Calculated properties

| Formula | Symmetry | Case | Theory | Remark | Result |
|---|---|---|---|---|---|
| tetragonal Na2Ca2AsP | P-4m2, no. 115 | - | r2SCAN | - | mean electronic relative permittivity 5.538; long-wavelength refractive index (mean over directions) 2.353; birefringence (extraordinary less ordinary index) 0.002 |
| orthorhombic LiMgInO3 | Imm2, no. 44 | - | MVS | doubtful | hole mass (harmonic mean over directions) 1.182 m_e |
| tetragonal Mo3GeSi2 | P4/mmm, no. 123 | cell parameters taken from Ru3GeSi2 | HSE06 | - | computed band gap 0.00 eV |
| orthorhombic TiGe | Immm, no. 71 | - | HSE06 | - | volume 16.4 Å³/atom |
| orthorhombic RbKNaTiOF5 | Imm2, no. 44 | - | AM05 | - | energy of formation -3.11 eV/atom |
| In2GaSb3 | P3m1 | - | r2SCAN | without LO-TO splitting | top optical phonon 205 cm-1 |
| rhombohedral AlGaN2 | R3m, no. 160 | +0.8% equibiaxial strain in (0001) | PET-OMAD-S+D3(BJ) (machine-learned potential) | - | energy relative to the unstrained cell 1.921 meV/atom; mean in-plane stress, positive in tension 3.516 GPa |
| monoclinic MgZn3Se3Te | Cm, no. 8 | - | PBEsol | - | mean electron mass 0.11 m_e |